Calculated properties

With r2SCAN meta-GGA, we obtain for the (151) surface of V5B6 (Cmmm) a γ_surf of 3.48 J m-2.

Calculations on the (21-31) surface of Y3NiIr2Al3 (P-62m) (no spin) with r2SCAN meta-GGA yield a γ_surf of 1.54 J m-2.